Computed values

At the PBEsol level, CaMg3Se4 (Cm, monoclinic) shows a mean electronic relative permittivity of 4.640 and a long-wavelength refractive index (mean over directions) of 2.154.

At the r2SCAN level, ordered Cs0.5Na0.5C (Pmmn, orthorhombic) shows a mean electronic relative permittivity of 2.905 and a long-wavelength refractive index (mean over directions) of 1.704.

At the PBEsol level, Mg2ZnS2Se (Cmc21) shows a mean electronic relative permittivity of 4.955 and a long-wavelength refractive index (mean over directions) of 2.226.

At the PBEsol level, CdPb2HgSTe3 (Pm) (remark: doubtful) shows a mean electronic relative permittivity of 11.47 and a long-wavelength refractive index (mean over directions) of 3.387.

According to PBEsol, Sr3GaPO3 (P6_3/mmc, hexagonal) (remark: doubtful) has a mean electronic relative permittivity of 5.941 and a long-wavelength refractive index (mean over directions) of 2.437.

According to r2SCAN, Rb2NbSeBr4Cl (I4mm, tetragonal) has a mean electronic relative permittivity of 3.795 and a long-wavelength refractive index (mean over directions) of 1.948.

At the PBEsol level, LiGeNO (Pmmn) shows a mean electronic relative permittivity of 5.246 and a long-wavelength refractive index (mean over directions) of 2.290.

According to N12, YTlSSe (P-6m2) (-3.6% uniaxial strain along [0001]) has a mean electronic relative permittivity of 7.491, a long-wavelength refractive index (mean over directions) of 2.737 and a birefringence (extraordinary less ordinary index) of 0.071.

At the LDA level, C (Fd-3m, cubic) (biaxial ε_∥ = +1.5%, (110) plane) shows a mean electronic relative permittivity of 5.844 and a long-wavelength refractive index (mean over directions) of 2.417. Experiment gives unstrained C (diamond, Fd-3m) an electronic permittivity of 5.85 (square of refractive index) and a refractive index of 2.4195 (at 589 nm).

At the PBEsol level, AuAlSeS (P-1) (remark: doubtful) shows a mean electronic relative permittivity of 9.888 and a long-wavelength refractive index (mean over directions) of 3.144.

At the PBEsol level, AgTlSnClF5 (P1, triclinic) shows a mean electronic relative permittivity of 2.762 and a long-wavelength refractive index (mean over directions) of 1.662.

According to r2SCAN, CdF2 (P4_2/mnm, tetragonal) has a mean electronic relative permittivity of 2.421, a long-wavelength refractive index (mean over directions) of 1.556 and a birefringence (extraordinary less ordinary index) of 0.040. As measured, CdF2 (C1 (fluorite), Fm-3m) has a refractive index of 1.56 (at 589 nm). As measured, CdF2 (fluorite, Fm-3m) has an electronic permittivity of 2.4 (80 K).

At the r2SCAN level, Cd2HgZn3S6 (P3m1) (+2% biaxial strain in the (10-10) plane) (remark: doubtful) shows a mean electronic relative permittivity of 6.007 and a long-wavelength refractive index (mean over directions) of 2.451.

At the PBEsol level, Na2Ba2BiSb (P-4m2, tetragonal) (remark: doubtful) shows a mean electronic relative permittivity of 7.410 and a long-wavelength refractive index (mean over directions) of 2.722.

At the PBEsol level, GaAlSSe2 (Cc) shows a mean electronic relative permittivity of 6.643 and a long-wavelength refractive index (mean over directions) of 2.577.

According to r2SCAN, PbB2ZrSO5 (P1, triclinic) has a mean electronic relative permittivity of 4.463 and a long-wavelength refractive index (mean over directions) of 2.112.

At the PBEsol level, ZrS2 (C2/m, monoclinic) (remark: doubtful) shows a mean electronic relative permittivity of 11.84 and a long-wavelength refractive index (mean over directions) of 3.441. Experiment gives ZrS2 (CdI2 type, P-3m1) an electronic permittivity of 9.23 (in the basal plane, 298 K, infrared reflectance). Experiment gives ZrS2 (P-3m1) a refractive index of 1.74 (along c).

At the EV93 level, ordered Ba3Mg0.5Zn0.5O4 (R32, rhombohedral) shows a mean electronic relative permittivity of 4.045, a long-wavelength refractive index (mean over directions) of 2.011 and a birefringence (extraordinary less ordinary index) of 0.004.

According to PBEsol, LiRhS2 (P-3m1, trigonal) (remark: doubtful) has a mean electronic relative permittivity of 14.66 and a long-wavelength refractive index (mean over directions) of 3.829.

According to PBEsol, TlInBr3 (R3) has a mean electronic relative permittivity of 5.591 and a long-wavelength refractive index (mean over directions) of 2.365.

At the PBEsol level, rock-salt PbTe (Fm-3m) (+1.2% uniaxial strain along [111]) (remark: doubtful) shows a mean electronic relative permittivity of 30.16 and a long-wavelength refractive index (mean over directions) of 5.492. In experiments on unstrained PbTe (Fm-3m), the electronic permittivity is 32.8 and the refractive index is 5.5 (at 10600 nm, 298 K).

According to PBEsol, CaHOF (Pmn2_1, orthorhombic) has a mean electronic relative permittivity of 2.498 and a long-wavelength refractive index (mean over directions) of 1.581.

According to SOGGA, Na2PbHgCl6 (R3, rhombohedral) (uniaxial [1-100] strain of +1.5%, laterally clamped) has a mean electronic relative permittivity of 3.849 and a long-wavelength refractive index (mean over directions) of 1.962.

According to PBEsol, SnPbSi2O8 (C2/m) (remark: doubtful) has a mean electronic relative permittivity of 4.920 and a long-wavelength refractive index (mean over directions) of 2.218.